Crystal  Space group  Theory  Result
AuTa2Se6  C2/m, no. 12  r²SCAN+rVV10  ε_2^inter(0.5 eV) 15; ε_2^inter(0.75 eV) 12; ε_2^inter(1 eV) 11; ε_2^inter(1.25 eV) 7.3; ε_2^inter(1.5 eV) 5.6; ε_2^inter(2 eV) 8.3
ZrTiTe4  C2/m, no. 12  r²SCAN+rVV10  ε_2^inter(0.5 eV) 5.5; ε_2^inter(0.75 eV) 17; ε_2^inter(1 eV) 23; ε_2^inter(1.25 eV) 24; ε_2^inter(1.5 eV) 18; ε_2^inter(2 eV) 6.9
Pd3Ga2  I4/mmm, no. 139  r²SCAN  ε_2^inter(0.5 eV) 34; ε_2^inter(0.75 eV) 15; ε_2^inter(1 eV) 14; ε_2^inter(1.25 eV) 11; ε_2^inter(1.5 eV) 8.7; ε_2^inter(2 eV) 6.5
MgCo2Al  P4/mmm, no. 123  r²SCAN  ε_2^inter(3 eV) 9.4; ε_2^inter(5 eV) 8.7
ScAgGa2  Cmcm  r²SCAN  ε_2^inter(0.5 eV) 36; ε_2^inter(0.75 eV) 38; ε_2^inter(1 eV) 27; ε_2^inter(1.25 eV) 27; ε_2^inter(1.5 eV) 30; ε_2^inter(2 eV) 23
Y3Au4Ge2  C2/m, no. 12  r²SCAN  ε_2^inter(3 eV) 9.3; ε_2^inter(5 eV) 9.4
cubic Laves phase GdFe2  -  r²SCAN  ε_2^inter(3 eV) 17; ε_2^inter(5 eV) 7.2
Y3IrAu2Zn3  P-62m  r²SCAN  ε_2^inter(0.5 eV) 93; ε_2^inter(0.75 eV) 54; ε_2^inter(1 eV) 37; ε_2^inter(1.25 eV) 29; ε_2^inter(1.5 eV) 17; ε_2^inter(2 eV) 13
Sr3Ni2As4  C2/m, no. 12  r²SCAN  ε_2^inter(0.5 eV) 12; ε_2^inter(0.75 eV) 8.7; ε_2^inter(1 eV) 10; ε_2^inter(1.25 eV) 15; ε_2^inter(1.5 eV) 20; ε_2^inter(2 eV) 16
Ca2IrCuAl4  Amm2, no. 38  r²SCAN  ε_2^inter(3 eV) 12; ε_2^inter(5 eV) 5.1
Mg3Zr2In3  Pmmm, no. 47  r²SCAN  ε_2^inter(0.5 eV) 14; ε_2^inter(0.75 eV) 15; ε_2^inter(1 eV) 19; ε_2^inter(1.25 eV) 20; ε_2^inter(1.5 eV) 21; ε_2^inter(2 eV) 20
Ca2Ru2Zn  Immm  r²SCAN  ε_2^inter(0.5 eV) 6.9; ε_2^inter(0.75 eV) 23; ε_2^inter(1 eV) 19; ε_2^inter(1.25 eV) 15; ε_2^inter(1.5 eV) 15; ε_2^inter(2 eV) 19
GaNbS2  P-6m2, no. 187  r²SCAN  ε_2^inter(0.5 eV) 0.53; ε_2^inter(0.75 eV) 5.7; ε_2^inter(1 eV) 11; ε_2^inter(1.25 eV) 7.4; ε_2^inter(1.5 eV) 6.2; ε_2^inter(2 eV) 15
Mg4Pd15Sb  P4/mmm, no. 123  r²SCAN  ε_2^inter(0.5 eV) 109; ε_2^inter(0.75 eV) 55; ε_2^inter(1 eV) 38; ε_2^inter(1.25 eV) 28; ε_2^inter(1.5 eV) 23; ε_2^inter(2 eV) 20
BaMg2Tl2  I4/mmm, no. 139  r²SCAN  ε_2^inter(0.5 eV) 30; ε_2^inter(0.75 eV) 24; ε_2^inter(1 eV) 19; ε_2^inter(1.25 eV) 19; ε_2^inter(1.5 eV) 28; ε_2^inter(2 eV) 17
Ba2Zn3Ga5  Ibam  r²SCAN  ε_2^inter(3 eV) 16; ε_2^inter(5 eV) 5.5